Simulation summary

compound & symmetry & system & theory & remark & ΔEf [eV] \\
\hline
orthorhombic ordered Mg₁.₅Zn₀.₅SnO₄ & Imm2 & neutral V(Sn) center, 28-atom cell, from the pure elements & DFT-r2SCAN & - & 10.89 \\
triclinic HSbS₂ & P1̄ & neutral V(S) center (next to 1 H), 32-atom cell, from the pure elements & DFT (LDA) & doubtful: it includes the strain energy of another functional's geometry & 1.47 \\
rhombohedral Ni₂CuAl₅ & R3m & neutral V(Ni) center (12-fold site), 32-atom cell, from the pure elements & DFT-PBEsol & - & 1.33 \\
tetragonal VMo₅Ge₂ & P4̄m2 & neutral v(V) center, 32-atom cell, from the pure elements & DFT (LDA) & doubtful: it includes the strain energy of another functional's geometry & 2.99 \\
tetragonal Mg₃ZrIr₄ & P4/mmm & neutral V(Mg) center (site 1 of 3), 32-atom cell, from the pure elements & MACE-MPA-0 (machine-learned potential) & - & 3.48 \\
tetragonal ordered Hf₀.₅Zr₀.₅O₂ & I4₁md & neutral V(Hf) center, 24-atom cell, from the pure elements & SevenNet-0+D3(BJ) (machine-learned potential) & - & 16.48 \\
rhombohedral Na₂LiTlCl₆ & R3 & neutral V(Cl) center (site 1 of 2), 40-atom cell, from the pure elements & DFT-HSE06 & doubtful: it includes the strain energy of another functional's geometry & 1.77 \\
VCo7 & Fm-3m & neutral V vacancy, 32-atom cell, Co-rich & DFT-r2SCAN & doubtful & 1.39 \\
Sr5Cu3 & Fmmm & neutral Cu vacancy (8-fold site), 32-atom cell, Cu-rich & DFT-PBEsol & doubtful: it relaxed to a cell whose proportions differ from the given one's by over 8% & 0.22 \\
orthorhombic ordered HgS₀.₁₂₅Te₀.₈₇₅ & Fmm2 & neutral Oᵢ center, 32-atom cell, from the pure elements & DFT-HSE06 & doubtful: it includes the strain energy of another functional's geometry & -0.19 \\
tetragonal ordered BeSe₀.₅Te₀.₅ & P4̄m2 & neutral Oᵢ center, 32-atom cell, from the pure elements & MS1 & doubtful: it includes the strain energy of another functional's geometry & -0.98 \\
rhombohedral Ta₂PdC & R3̄m & neutral V(C) center, 28-atom cell, from the pure elements & DFT-HSE06 & doubtful: it includes the strain energy of another functional's geometry & 2.46 \\